| compound | space group | method | result |
|---|---|---|---|
| tetragonal Al1 Pd4 Sr1 | P4/mmm | DFT-r2SCAN | density 8.73 g/cm³; energy relative to competing phases 105 meV/atom; cohesive energy 4.27 eV/atom; electronic DOS g(E<sub>F</sub>) 0.36 per eV per atom |
| LiCrSi2O6 | P21/c | r2SCAN+U | density 3.47 g/cm³; energy relative to competing phases -10 meV/atom |